Calculated properties

## SrPd4In6 (space group I-42m)
r2SCAN+SOC results
density of states within about 0.4 eV of the Fermi level: 0.422 states/eV per atom

## ZrTi4Se10 (space group P-3m1), neutral Ti vacancy (site 2 of 2), 45-atom cell
rVV10 results
density of states within about 0.4 eV of the Fermi level: 0.461 states/eV per atom

## In4ScY3N8 (space group Cm, #8), Cd_{In} (site 3 of 4), 1 out of 8
r2SCAN+rVV10 results
substitution energy: 1.64 eV

## Zn3Au2Sc2 (space group C2/m, #12)
HSE06 hybrid DFT results
remark: doubtful: it includes the strain energy of another functional's geometry
formation energy: -0.55 eV per atom

## Al4Ir5Hf (space group P4/mmm, #123), (110) facet, d_slab = 8.4 Å
HSE06 hybrid DFT results
density of states within about 0.2 eV of the Fermi level: 0.438 states/eV per atom

## GaNiCoHf (space group F-43m, #216), (110) facet, d_slab = 6.3 Å
r2SCAN+rVV10 results
magnetic moment: 0.25 μB per atom

## CdZnAg4Cu6 (space group Amm2, #38)
DFT (PBEsol) results
volume: 14.0 Å³ per atom

## Sn2HgSr4 (space group R-3m, #166), Sb_{Sn}, 1 out of 8
DFT (PBEsol) results
largest spin moment on one atom: 0.026 μB

## TaNb2MoS8 (space group P-6m2), neutral S vacancy (site 4 of 4), 48-atom cell
rVV10 results
density of states within about 0.4 eV of the Fermi level: 0.459 states/eV per atom
spin polarisation near the Fermi level: -3.63 %
net spin moment of the cell: 2.6 μB
largest spin moment on one atom: 0.184 μB

## Zr2BiLiO6 (space group R3, #146), F_{O} (site 2 of 2), dopant: F, 8.33%
r2SCAN0 results
remark: doubtful
theoretical widest gap near the Fermi level: 2.326 eV

## Cu2LiKBr4 (space group I222, #23), (001) facet, d_slab = 12.5 Å
DFT (PBEsol) results
ionization energy: 5.35 eV

## CuInTe2 (space group I-42d)
DFT (PBEsol) results
theoretical gap between filled and empty levels: 0.045 eV

## Sn3Si5C2Ge6 (space group P1, #1), V_{C}^× (next to 4 Si), simulation box of 32 atoms
r2SCAN meta-GGA results
mean outward shift of the defect site's first shell of neighbours: -0.179 Å
largest shift of a host atom: 1.229 Å

## NbInO3, V_{Nb}^× in a sheet, simulation box of 30 atoms
HISS results
remark: doubtful
ionization energy: 6.47 eV

## TaAl (space group P63/mmc), neutral Ta vacancy, 36-atom cell
HSE06 hybrid DFT results
density of states within about 0.4 eV of the Fermi level: 0.422 states/eV per atom

## Ni2Cu4Al9 (space group P-3m1), Fe substituting for Ni, 1 in 6
HSE06 hybrid DFT results
density of states within about 0.4 eV of the Fermi level: 0.169 states/eV per atom

## Ga3In5P4As4 (space group Cm, #8)
HISS results
theoretical widest gap near the Fermi level: 1.405 eV
theoretical gap between filled and empty levels: 1.405 eV

## NiPt2Y3, (110) slab, roughly 12 Å in thickness, a {110} face of the cubic parent, outermost platinum substituted with iridium
r2SCAN meta-GGA results
density of states within about 0.2 eV of the Fermi level: 0.649 states/eV per atom

## Co5RhTi2 (space group I4/mmm, #139), Al_{Co} (next to 8 Co and 4 Ti), 1 out of 20
DFT (PBEsol) results
substitution energy: -1.08 eV

## Na3CrH6 (space group R-3), Mn substituting for Cr, 1 in 7
HSE06 hybrid DFT results
remark: doubtful
theoretical widest gap near the Fermi level: 2.683 eV

## MoTiB4 (space group P6/mmm, #191), V_{B}^×, 24-atom supercell, elemental reference states
r2SCAN meta-GGA results
formation energy: 0.65 eV

## TaZrSi (space group P4/nmm, #129), V_{Ta}^×, 24-atom supercell, elemental reference states
rev-vdW-DF2 results
remark: doubtful: it includes the strain energy of another functional's geometry
formation energy: 2.21 eV

## Mo6Ta5Hf (space group Immm, #71)
HSE06 hybrid DFT results
density of states within about 0.4 eV of the Fermi level: 0.784 states/eV per atom

## D022 Pd3V (space group I4/mmm, #139), (100) facet, d_slab = 5.7 Å
DFT (PBEsol) results
remark: not the ground state
work function: 4.70 eV

## CaIrO3-type magnesium metasilicate, Ta_{Mg}, 1 out of 12
HSE06 hybrid DFT results
substitution energy: 6.45 eV

## AlCu2Pd (space group F-43m, #216), (110) facet, d_slab = 6.3 Å
PET-MAD-S 1.6 (machine-learned potential) results
surface energy: 1.55 J/m²

## SnIn2Rh2 (space group P4/mbm, #127), (100) facet, d_slab = 3.5 Å
r2SCAN+SOC results
theoretical band gap: 0.00 eV

## Cu3SmBa2O6 (space group P4/mmm, #123)
DFT (PBEsol) results
lattice constant a: 3.838 Å
lattice constant c: 11.86 Å
measured: a = 3.884, c = 11.822 Å (tetragonal, oxygen-deficient)

## CdZnBe2STe3 (space group C2, #5)
HSE06 hybrid DFT results
density: 5.162 g/cm³
mean distance to the nearest neighbour: 2.460 Å
lattice constant a: 8.126 Å
lattice constant b: 23.51 Å
lattice constant c: 5.779 Å
β of the conventional cell: 134.6 °

## Ta2ZrK3O9 (space group P-3m1, #164), V_{O}^× (next to 2 Ta), 30-atom supercell, elemental reference states
optB86b-vdW results
remark: doubtful: it includes the strain energy of another functional's geometry
formation energy: 0.95 eV

## FrK2H3 (space group P-3m1)
r2SCAN meta-GGA results
volume: 26.2 Å³ per atom

## Cs2RbScF6, (110) film, about 13 Å thick (on the ordered crystal's own axes)
DFT-LDA results
electron affinity: 1.75 eV